formula & system & method & remark & result \\
\hline
step N$_2$H$_4$* + Cl* → NH$_2$NH* + HCl* on Mo(110) with a preadsorbed Cl coverage of 8.9 nm⁻² & supercell area of 1.12 nm² & rev-vdW-DF2 & this method missed its lab check on clean surfaces' barriers; the layer rearranges into a higher form than its reference, and a lower one may exist; the barrier may be too high, as the path starts above the reactants' lowest state & activation barrier from the separately adsorbed reactants 0.82 eV; reverse activation barrier from the separately adsorbed products 0.69 eV \\
Pca2_1 Hf$_{0.5}$Zr$_{0.5}$O$_2$ (001) slab in vacuum (6 cation layers) & polar axis c, Hf and Zr in alternate planes, at -3% biaxial strain, bare, faces named by its polarization as cut & r2SCAN+rVV10 & not checked against measurements; the film left that phase as it relaxed, and what it became depends on the search & excess energy per surface area (mean of both faces, relative to the equally strained crystal) 1.709 J/m²; energy relative to the bulk monoclinic (P21/c) phase without strain 579.0 meV per cation; vacuum level at the polarization's positive face minus that at its negative face 0.00 eV \\
W (110), bare & inhibitor layer of trimethoxy(phenyl)silane (bound by SiPh(OMe)3 → SiC9H13O3* + ½ H2), surface cell area 1.48 nm² & rev-vdW-DF2//r2SCAN+rVV10 & r2SCAN+rVV10 missed its lab check on layers' densities and losses; a molecule has in effect broken & reaction energy per added molecule (from 0.7 to 1.3 per nm²) -2.48 eV; reaction energy per added molecule (from 1.3 to 2 per nm²) -0.95 eV \\
gaseous HfCl2(OMe) & name: dichloro(methoxo)hafnium & binary-encounter-Bethe (BEB) theory on Hartree-Fock orbitals with an ωB97M-V threshold & not checked against measurements; Hartree-Fock's electronic state may differ from DFT's & total electron-impact ionization cross section at 50 eV 13.5 Å²; total electron-impact ionization cross section at 70 eV 14.3 Å²; total electron-impact ionization cross section at 100 eV 13.9 Å²; total electron-impact ionization cross section at 200 eV 11.1 Å²; total electron-impact ionization cross section at 500 eV 6.51 Å²; total electron-impact ionization cross section at 1000 eV 3.95 Å² \\
CoSi$_2$(111) (bare, Si-Co-Si termination) & surface Si atom (bonded to 3 Co and 2 Si, and to Cl of the adsorbate; level with the adsorbate-free surface's top heavy atom; one of 2 alike) beside reacted SiCl4 (split into Cl2Si (on Co) and 2 × Cl (on Co and Si)), adsorption density 0.91 nm⁻² & PBEsol ΔSCF on r2SCAN+rVV10 geometries & its lab check passed, but had no case like this; other products may be lower & core-level Si 2p3/2 binding energy (from the Fermi level, calibrated to one measured line) 99.83 eV; core-level Si 2p3/2 binding-energy shift (relative to the substrate's own line) 0.26 eV \\
amorphous oxide of In and Ga in the atomic ratio 1:1 & In atom (bonded to 7 O; 3.22 Å from the defect) at interstitial H (charge -1; as H on metal; nearest metals In at 1.9 Å, In at 2.3 Å, In at 2.7 Å, In at 3.2 Å and Ga at 3.4 Å) & r2SCAN & not checked against measurements; a learned potential made the glass; usually not the lowest form at this charge; without the cell's charged background, about 0.2 eV higher per unit of positive charge; with the core hole its sign may differ & initial-state In 1s binding-energy shift (relative to its element's mean in the defect-free film) 0.19 eV; initial-state In 1s binding-energy shift (relative to the same atom without the defect) -0.03 eV \\
added Ir atom in organosilicate glass (SiCOH), methyl-to-silicon ratio 2:3 & charge state q = 0, lowest-energy site per supercell, averaged over supercells & r2SCAN & the glass is a bond-switching model & Bader charge of Ir -0.42 e; net spin moment 1 μB \\
TiF$_2$⁻ formation from gaseous TiF$_2$(NH$_3$) by electron-induced dipolar dissociation with loss of NH$_3$⁺ & - & B2GP-PLYP-D3(BJ)//ωB97X-D3(BJ) & not checked against measurements & thermochemical threshold energy at 0 K 10.27 eV \\